When Pd15PtZn4 (P4/mmm) is calculated with r2SCAN, the field gradient Vzz (Pt) is -6.66 ×10²¹ V/m² and the field gradient's asymmetry (Pt) is 0.00. When CaPt2Au10 (Fmmm) is calculated with r2SCAN, the field gradient Vzz (Pt) is -17.3 ×10²¹ V/m² and the field gradient's asymmetry (Pt) is 0.33. When AcPd3Au2 (P6/mmm) is calculated with r2SCAN, the field gradient Vzz (Au) is -32.4 ×10²¹ V/m², the field gradient's asymmetry (Au) is 0.00, the quadrupole coupling size (Au) is 429 MHz and the highest NQR line (Au) is 214 MHz. When Ru2Rh5Pt2 (P-1) is calculated with r2SCAN, the field gradient Vzz (Pt) is 1.07 ×10²¹ V/m² and the field gradient's asymmetry (Pt) is 0.87. We ran r2SCAN on La8Ir3Pt2 (P-1) and found that its field gradient Vzz (Pt) is -20.1 ×10²¹ V/m² and its field gradient's asymmetry (Pt) is 0.73. When Zr3PdPt2In3 (P-62m) is calculated with r2SCAN, the field gradient Vzz (Pt) is 20.7 ×10²¹ V/m² and the field gradient's asymmetry (Pt) is 0.00. When YAuSi (P63/mmc) is calculated with r2SCAN, the field gradient Vzz (Au) is 35.2 ×10²¹ V/m², the field gradient's asymmetry (Au) is 0.00, the quadrupole coupling size (Au) is 465 MHz and the highest NQR line (Au) is 233 MHz. When EuIrSn2 (Cmcm) is calculated with r2SCAN, the field gradient Vzz (Ir) is -9.76 ×10²¹ V/m² and the field gradient's asymmetry (Ir) is 0.89. We ran r2SCAN on Ca2IrBiN (P4/mmm) and found that its field gradient Vzz (Ir) is -57.1 ×10²¹ V/m² and its field gradient's asymmetry (Ir) is 0.00. When SrPtSn2 (Immm) is calculated with r2SCAN, the field gradient Vzz (Pt) is -14.3 ×10²¹ V/m² and the field gradient's asymmetry (Pt) is 0.77. When Y3IrSn3 (C2/m) is calculated with r2SCAN, the field gradient Vzz (Ir) is 16.3 ×10²¹ V/m², the field gradient's asymmetry (Ir) is 0.66, the quadrupole coupling size (Ir) is 322 MHz and the highest NQR line (Ir) is 172 MHz. We ran r2SCAN on SrRhPtGe2 (P4/nmm) and found that its field gradient Vzz (Pt) is -6.10 ×10²¹ V/m² and its field gradient's asymmetry (Pt) is 0.00. We ran r2SCAN on BaAuSn2Ge (I4mm) and found that its field gradient Vzz (Au) is -5.70 ×10²¹ V/m² and its field gradient's asymmetry (Au) is 0.00. When Nb3AuGa (P213) is calculated with r2SCAN, the field gradient Vzz (Au) is -14.9 ×10²¹ V/m² and the field gradient's asymmetry (Au) is 0.00. We ran r2SCAN on Ag2HgGeSeS3 (Cm) and found that its field gradient Vzz (Hg) is 17.2 ×10²¹ V/m², its field gradient's asymmetry (Hg) is 0.34, its quadrupole coupling size (Hg) is 161 MHz and its highest NQR line (Hg) is 82.3 MHz. We ran r2SCAN on Hf4AuIn (P4/mmm) and found that its field gradient Vzz (Au) is -21.2 ×10²¹ V/m², its field gradient's asymmetry (Au) is 0.00, its quadrupole coupling size (Au) is 281 MHz and its highest NQR line (Au) is 140 MHz. When C15 LuIr2 is calculated with r2SCAN, the field gradient Vzz (Ir) is -21.8 ×10²¹ V/m², the field gradient's asymmetry (Ir) is 0.00, the quadrupole coupling size (Ir) is 430 MHz and the highest NQR line (Ir) is 215 MHz. We ran r2SCAN on Rh3PtB2 (Pm) and found that its field gradient Vzz (Pt) is -11.2 ×10²¹ V/m² and its field gradient's asymmetry (Pt) is 0.77. We ran r2SCAN+rVV10 on Sr3Ir2Sb4 (C2/m) and found that its field gradient Vzz (Ir) is -5.17 ×10²¹ V/m², its field gradient's asymmetry (Ir) is 0.84, its quadrupole coupling size (Ir) is 102 MHz and its highest NQR line (Ir) is 56.6 MHz. We ran r2SCAN on IrPd2Zn3Ga3 (P-62m) and found that its field gradient Vzz (Ir) is 10.1 ×10²¹ V/m², its field gradient's asymmetry (Ir) is 0.00, its quadrupole coupling size (Ir) is 198 MHz and its highest NQR line (Ir) is 99.2 MHz. When Ag2HgSiTeSe3 (Cm) is calculated with r2SCAN+rVV10, the field gradient Vzz (Hg) is 22.7 ×10²¹ V/m², the field gradient's asymmetry (Hg) is 0.48, the quadrupole coupling size (Hg) is 212 MHz and the highest NQR line (Hg) is 110 MHz. We ran r2SCAN on LaRhPtSb2 (P4/nmm) and found that its field gradient Vzz (Pt) is -5.74 ×10²¹ V/m² and its field gradient's asymmetry (Pt) is 0.00. We ran r2SCAN+rVV10 on Ca3AuSb (P21/m) and found that its field gradient Vzz (Au) is -16.8 ×10²¹ V/m², its field gradient's asymmetry (Au) is 0.75, its quadrupole coupling size (Au) is 223 MHz and its highest NQR line (Au) is 121 MHz. When La2IrPdZn (P4/nmm) is calculated with r2SCAN, the field gradient Vzz (Ir) is 12.9 ×10²¹ V/m², the field gradient's asymmetry (Ir) is 0.00, the quadrupole coupling size (Ir) is 255 MHz and the highest NQR line (Ir) is 127 MHz. When Mg2Pt2In (P4/mbm) is calculated with r2SCAN, the field gradient Vzz (Pt) is -13.0 ×10²¹ V/m² and the field gradient's asymmetry (Pt) is 0.13. We ran r2SCAN on LaPt2Au3 (P6/mmm) and found that its field gradient Vzz (Au) is 25.4 ×10²¹ V/m², its field gradient's asymmetry (Au) is 0.66, its quadrupole coupling size (Au) is 336 MHz and its highest NQR line (Au) is 180 MHz. We ran r2SCAN on Ni2PtSb6 (P-31m) and found that its field gradient Vzz (Pt) is -6.86 ×10²¹ V/m² and its field gradient's asymmetry (Pt) is 0.00. We ran r2SCAN on La3Mg3IrPt2 (P-62m) and found that its field gradient Vzz (Ir) is 3.27 ×10²¹ V/m², its field gradient's asymmetry (Ir) is 0.00, its quadrupole coupling size (Ir) is 64.6 MHz and its highest NQR line (Ir) is 32.3 MHz. We ran r2SCAN on Fe6RhIr (P4/mmm) and found that its field gradient Vzz (Ir) is 4.14 ×10²¹ V/m², its field gradient's asymmetry (Ir) is 0.00, its quadrupole coupling size (Ir) is 81.7 MHz and its highest NQR line (Ir) is 40.9 MHz. We ran r2SCAN on LaIrPdSn2 (P21/m) and found that its field gradient Vzz (Ir) is 0.66 ×10²¹ V/m² and its field gradient's asymmetry (Ir) is 0.21. When PaRu2Au (P4/mmm) is calculated with r2SCAN, the field gradient Vzz (Au) is -9.82 ×10²¹ V/m² and the field gradient's asymmetry (Au) is 0.00. When Ir2PdZn9 (P4/mmm) is calculated with r2SCAN, the field gradient Vzz (Ir) is -2.20 ×10²¹ V/m², the field gradient's asymmetry (Ir) is 0.00, the quadrupole coupling size (Ir) is 43.4 MHz and the highest NQR line (Ir) is 21.7 MHz.